{"formula": "CoCl₂* + SiCl₃* → CoCl* + SiCl₄* step on the (100) surface of CoSi with mixed Co/Si termination", "xc": "harmonic transition-state theory on optB88-vdW//rev-vdW-DF2", "remark": "the same calculation in rev-vdW-DF2 missed its lab check on barriers; a lower minimum than the products' lies just after the saddle", "log10 of the reverse rate constant in s⁻¹ at 300 °C, per site at unit coverages": 13.1}
{"formula": "OH/NH-covered β-Si₃N₄(0001), with 6.0 OH nm⁻² and 6.0 NH nm⁻²", "case": "reaction O-H* + Hf(NMe2)4 → O-Hf(NMe2)3* + HNMe2 (Hf(NMe2)4 = tetrakis(dimethylamido)hafnium) at a full inhibitor layer of (dimethylamino)trimethylsilane (bound by SiMe3(NMe2) + H* → SiC3H9* + C2H7N; 2.0 per nm²), 1.50 nm² cell", "xc": "optB88-vdW//r2SCAN+rVV10", "remark": "not checked against measurements; the slab has a lower form", "reaction energy to the adsorbed products, relative to the separated reactants [eV]": 0.00, "reaction energy from the separated reactants to the separated products [eV]": -0.12}